First-principles data

Task: estimate the DFT (r2SCAN) result for a Si dangling bond (backed by two Si and one Ge, a centre of the Pb family) near the interface of Si0.5Ge0.5(001)/SiO2 interface with Si0.5Ge0.5 pseudomorphically strained to Si (0.9 Å into the Si0.5Ge0.5 from interface 1, total charge +1, reaction: Si-H → bare Si + H in a nearby bond) (remark: one path at one site in one model; the products have a lower arrangement; the same calculation in HSE06 missed its lab check).
Answer: product-state energy relative to the isolated neutral passivated site and a hole at the top of the Si0.5Ge0.5 valence band 2.19 eV